Computed values

CoAgF<sub>6</sub> (space group P-1, no. 2) by DFT-HSE06 → calculated band gap 2.24 eV
AgLa<sub>3</sub>SiS<sub>7</sub> (space group P6<sub>3</sub>, no. 173) by TASK → calculated band gap 3.00 eV
magnesium orthovanadate (space group R-3m, no. 166) by DFT-HSE06 → calculated band gap 4.98 eV [lab value: Mg3V2O8 (Cmce): optical gap 3.85 eV (fundamental absorption boundary, optical absorption)]
strontium lutetium oxide (space group Cmcm, no. 63) by DD-r2SCANH with spin-orbit coupling → calculated band gap 5.82 eV
Ga<sub>2</sub>Mg<sub>2</sub>BaN<sub>4</sub> (space group Cm, no. 8) by DFT-HSE06 → calculated band gap 3.19 eV
CdMg<sub>4</sub>Se<sub>5</sub> (space group P3m1, no. 156) by TASK → calculated band gap 3.26 eV
ErSc(BO3)2 (space group R-3) by DD-r2SCANH (remark: 4f levels left out) → calculated band gap 8.29 eV
NbFeTe<sub>3</sub> (space group P2<sub>1</sub>/m, no. 11) by DFT-HSE06 → calculated band gap 0.32 eV